DFT results

compound & system & theory & remark & shear soliton width (Frenkel-Kontorova model) [nm] \\
\hline
MoSSe/MoSSe bilayer whose lower layer has its S side up and upper layer its S side down (Se-Mo-S then S-Mo-Se from the bottom), sliding from AbA BcB to AbA CaC & biaxial strain of +2%, stacking sequence read from the bottom up, capital letters denote anions & rev-vdW-DF2 & the same calculation in r2SCAN+rVV10 missed its lab check; sensitive to the choice of valence shells & 3.42 \\